Calculated properties

According to transition-state theory on optB88-vdW//r²SCAN+rVV10 (no better than guessing on published processes), the initial uptake of dimethylbis(methylcyclopentadienyl)hafnium with no inhibitor on TiN(111) having a complete layer of O at the next N positions with H on one O in three, as against amorphous SiO2 with 4.1 OH/nm² (under 10 Pa of precursor) (remark: r2SCAN+rVV10 missed its lab check on sticking probabilities; first steps on ideal surfaces, not a film's selectivity; one patch of a glass that a learned potential made; the slab has a lower form; this approach missed its lab check on selectivity; uptake on oxidised TiN may be too high) has a base-10 logarithm of the oxidized-TiN-to-SiO2 uptake rate ratio at 150 °C of -0.4, a base-10 logarithm of the oxidized-TiN-to-SiO2 uptake rate ratio at 250 °C of -1.1 and a base-10 logarithm of the oxidized-TiN-to-SiO2 uptake rate ratio at 350 °C of -1.4.